LAK on r2SCAN geometries gives an In atom (bonded to 5 O; 2.60 Å from the defect) at an O vacancy holding two H (charge +2; as one H on metal and a hydroxyl; the missing O was bonded to 3 In and 1 Zn; nearest metals Zn at 1.9 Å, In at 2.2 Å, In at 2.2 Å, In at 2.7 Å and Zn at 3.3 Å) in amorphous In-Zn oxide (In:Zn = 1:1) (remark: such values missed their lab check, which had only other elements; a learned potential made the glass; the structure isn't a minimum in HSE06) a quadrupole coupling constant C_Q of ¹¹⁵In of -151 MHz. RPBE ΔSCF on r2SCAN+rVV10 geometries predicts that a Ga atom (in ClGa; bonded to Cl, and to 3 Ru of the surface) of reacted GaCl3 (split into ClGa (on Ru) and 2 × Cl (on Ru)) on Ru(0001), with a quarter layer of O in hcp hollows (2×2) (coverage 0.99 per nm²) (remark: its lab check passed, but had no case like this; its calibration, in a metal, may not carry over; other products may be lower) has a Ga 2p3/2 binding energy (referenced to the Fermi level, calibrated to one measured line) of 1116.70 eV. PBEsol (partly with r2SCAN force constants) + T-matrix and Boltzmann transport gives Er at the Si position (Er<sub>Si</sub>) in beta-Si<sub>3</sub>N<sub>4</sub> in P6<sub>3</sub>/m (charge -1, no free-carrier scattering, 1e20 defects/cm³, averaged over directions) (remark: the same calculation in r2SCAN missed its lab check on dopants that give free carriers; the defect's scattering is probably a little low; this method makes the pure crystal's conductivity far too high; a defect's relative effect may be much too large) a relative lowering of the 300 K lattice thermal conductivity of 74 %. r2SCAN+rVV10 predicts that the H<sub>2</sub>O<sub>2</sub>/α-Al<sub>2</sub>O<sub>3</sub>(0001) adsorption system, bare surface (coverage 0.73 per nm², intact) has a total Bader charge summed over the adsorbate atoms, net of nuclear charge of -0.05 e and a vacuum level shift upon adsorption of 0.07 eV. r2SCAN + transition-state theory gives an O vacancy holding two H in amorphous Ga-Zn oxide (Ga:Zn = 1:5) (mean over sites) (remark: a learned potential made the glass; not checked against measurements) a log10 of the rate per second for two H on metal sites converting to one H on metal and a hydroxyl, lowest-barrier path, charge 0, at 100 °C of -10.1, a log10 of the rate per second for two H on metal sites converting to one H on metal and a hydroxyl, lowest-barrier path, charge 0, at 250 °C of -3.5 and a log10 of the rate per second for two H on metal sites converting to one H on metal and a hydroxyl, lowest-barrier path, charge 0, at 400 °C of 0.2. ωB97X-D3(BJ) predicts that gaseous InMe3(NHMe2)⁺ (doublet, cation of: (dimethylamine)trimethylindium) has a center-to-ligand d<sub>min</sub>(In–C) of 2.110 Å, a max. central atom-ligand distance d(In-C) of 2.614 Å, an In–N interatomic distance of 2.302 Å, a smallest ∠(C–In–C) of 95 °, a largest C–In–C bond angle of 152 ° and a smallest carbon–indium–nitrogen angle of 95 °. rev-vdW-DF2 gives the reaction CHNH* → CNH* + H* on Si-terminated tetragonal WSi2(112) (remark: the surface itself rearranges; the barrier may be too low, as DFT didn't follow the whole path) a length of the breaking C-H bond in the transition state of 1.66 Å, an imaginary frequency of the transition state (magnitude, rigid slab) of 750 cm^-1, a Bader charge on the adsorbate in the transition state (net) of -1.83 e and a zero-point energy contribution to the forward activation barrier of -0.16 eV. transition-state theory on r2SCAN-D4//PBE0-D3(BJ) with Lindemann falloff predicts that the gas-phase reaction SiI3OC(CH3)(CHC(CH3)(O)) → CH3CCC(CH3)O + SiI3OH (remark: the same calculation in ωB97M-V missed its lab check on main-group rates) has a log10 of the first-order rate constant in s⁻¹ at 300 °C under 100 Pa of N<sub>2</sub> of -12.4. RPBE//rev-vdW-DF2 predicts that Al(CH<sub>2</sub>CHCH<sub>2</sub>)Cl adsorbed on the Al/Co-terminated CoAl(110) surface (remark: the same calculation in rev-vdW-DF2 missed its lab check) has a reaction energy to form it from solid aluminum and gaseous CH<sub>4</sub>, HCl and H<sub>2</sub> of 1.10 eV. CCSD(T)//ωB97X-D3(BJ) predicts that the F⁻ + SiHClI⁺ ion-pair channel of gas-phase SiHFClI under electron impact (remark: not checked against measurements) has a thermochemical threshold E<sub>th</sub>(0 K) of 10.70 eV. DFT (r2SCAN) gives a-InGaZnO (In:Ga:Zn = 1:1:2) with one O atom replaced by F (charge -1, as a fluoride ion, with two electrons trapped near it, with F bonded to Ga at 1.94 Å, Ga at 2.10 Å, Zn at 2.16 Å) (remark: a learned potential made the glass; in a larger cell the conduction band may take its electrons) a highest defect-mode frequency in the harmonic, fixed-host approximation of 387 cm^-1 and a q<sub>Bader</sub> of that F of -0.80 e. DFT (PBEsol) gives a single adsorbed Rh atom on Rh(111) with C coadsorbed at 0.25 ML (remark: not checked against measurements; the search for paths was incomplete; the added element's arrangement is assumed) a hopping barrier along the easiest diffusion direction of 1.614 eV. harmonic transition-state theory on r2SCAN+rVV10//rev-vdW-DF2 predicts that the CHCCH* → CHC* + CH* reaction on silicon-terminated IrSi(011) (axes b < a < c) (remark: the same calculation in rev-vdW-DF2 missed its lab check on barriers) has a log10 of the rate constant of the forward reaction in s⁻¹ at 200 °C of -6.4, a log10 of the rate constant of the forward reaction in s⁻¹ at 300 °C of -2.9, a log10 of the rate constant of the forward reaction in s⁻¹ at 400 °C of -0.4 and a log10 of the reverse rate constant in s⁻¹ at 300 °C, per site at unit coverages of 3.6. DD-RSH-CAM gives Cu in an interstitial position (Cu<sub>i</sub>) in tetragonal SnO a shortest Cu–Sn separation, defect charge +1 of 2.47 Å. DFT (r2SCAN) predicts that C at the Hf position (C<sub>Hf</sub>) in ZrHfO<sub>4</sub> in P-1 (an ordered alloy) has a Bader charge on C for defect charge state q = 0 of 2.36 e, a Bader charge on C for defect charge state q = -1 of 1.71 e and a Bader charge on C for defect charge state q = -2 of 1.21 e. r2SCAN on r2SCAN+rVV10 geometries gives a B atom (in BCl2; bonded to 2 Cl, and to Si of the surface) of the adsorbed product of the step Si-H* + BCl3 → Si-BCl2* + HCl on H-covered Si(100)-p(2×1) with all dimers doubly occupied (one H per dimer Si) (coverage 0.85 per nm²) (remark: the product may have lower forms) a Bader charge on B in the ground state of 0.81 e. ωB97M-V/C-PCM//B3LYP-D4 predicts that Ti-O cleavage by aqueous HO<sub>2</sub>⁻ (O-O bond preserved) in a Ti(OH)<sub>3</sub>-OTi(OH)<sub>3</sub> cluster representing TiO<sub>2</sub> (3 further explicit waters, etchant at 1 mol/L, an alternative to the lowest path found, a path on which the metal first binds the new group) (remark: this method missed its lab check; the metal has fewer neighbors than in many solids, so may react far more easily than its film; the metal may hold too few waters; ωB97M-V's barriers on metals are below measured ones; forms with a further bridge, which can be much lower, were left out) has a ΔG‡ at 25 °C (maximum rise in G from the reactants or any prior minimum) of 60.9 kJ/mol. r2SCAN+rVV10 gives a shorted capacitor of polar (Pca21) Hf0.5Zr0.5O2 (001) between W(110) electrodes (6 cation planes thick, ordered alloy, bcc W strained to fit the film, abrupt single-domain model, polarization counted from cubic fluorite) (remark: this method missed its lab check; the film is so thin that its interfaces distort its middle; includes any change in the interface's bonding) a change in electron Schottky barrier height on polarization reversal (P away from minus toward the electrode) of -0.25 eV, a thick-film-scaled ΔΦ<sub>B</sub> for electrons (P away from electrode − P toward electrode) of -0.23 eV and an effective screening length of -0.018 Å. a collision-limit estimate on ωB97M-V//PBE0-D3(BJ) predicts that the gas-phase reaction Zr(NMe2)3(NEtMe) → Zr(NMe2)3 + NEtMe (remark: not checked against measurements) has an upper-bound log10 k(p→∞) at 200 °C, with k in s⁻¹ of -21.2, an upper-bound log10 k(p→∞) at 300 °C, with k in s⁻¹ of -14.0 and an upper-bound log10 k(p→∞) at 400 °C, with k in s⁻¹ of -9.0. LAK on r2SCAN geometries gives an In atom (bonded to 6 O at 2.04 to 2.39 Å) in a-In-Zn-O (cation ratio In:Zn = 5:1) (defect-free, quenched sample 1) (remark: such values missed their lab check, which had only other elements; a learned potential made the glass; the sign means little, as η is near 1) a quadrupole coupling constant C_Q of ¹¹⁵In of -227 MHz. r2SCAN+rVV10 predicts that the etch step (*O)3SiF + CF3(g) → (*O)2SiF• + *OCF3 (CF3• breaking the Si-O back bond, from the O side) on F-covered α-cristobalite SiO<sub>2</sub>(101), 4.9 F per nm² (1.63 nm² cell) (remark: this method missed its lab check on barriers; semilocal DFT tends to lower or remove radicals' barriers) has an activation barrier relative to the adsorbed state of 3.18 eV, a transition-state energy relative to the separated reactants of 2.95 eV and an overall barrier (largest rise from any state to a later one) of 3.18 eV. optB88-vdW//rev-vdW-DF2 predicts that an adlayer of CH3 on Si-terminated hexagonal MoSi2(10-11) (1.07 nm² cell) (remark: not checked against measurements; the surface itself rearranges; at best metastable in rev-vdW-DF2) has an average E<sub>ads</sub> at 12.2 adsorbates/nm², negative for exothermic adsorption of -1.78 eV. scalar-relativistic LDA gives the isolated neutral Ar–Mo diatomic system (lowest electronic state found, head-on collision, by centre-of-mass energy) (remark: not checked against measurements) a classical turning point at 1 eV of 2.219 Å, a classical turning point at 3 eV of 1.912 Å, a classical turning point at 10 eV of 1.610 Å, a classical turning point at 30 eV of 1.340 Å, a classical turning point at 100 eV of 1.043 Å and a classical turning point at 300 eV of 0.803 Å. optB88-vdW//rev-vdW-DF2 gives SiCl adsorbed on Mo(111) (1.2 nm² cell) an integral formation energy per adsorbate at 0.8 nm⁻² coverage, vs. SiH<sub>4</sub>(g), HCl(g) and H<sub>2</sub>(g) of -2.59 eV, an integral formation energy per adsorbate at 5.8 nm⁻² coverage, vs. SiH<sub>4</sub>(g), HCl(g) and H<sub>2</sub>(g) of -2.96 eV, an integral formation energy per adsorbate at 6.7 nm⁻² coverage, vs. SiH<sub>4</sub>(g), HCl(g) and H<sub>2</sub>(g) of -2.78 eV, an integral formation energy per adsorbate at 7.5 nm⁻² coverage, vs. SiH<sub>4</sub>(g), HCl(g) and H<sub>2</sub>(g) of -2.68 eV, an integral formation energy per adsorbate at 10.0 nm⁻² coverage, vs. SiH<sub>4</sub>(g), HCl(g) and H<sub>2</sub>(g) of -2.29 eV and an integral formation energy per adsorbate at 10.8 nm⁻² coverage, vs. SiH<sub>4</sub>(g), HCl(g) and H<sub>2</sub>(g) of -2.17 eV.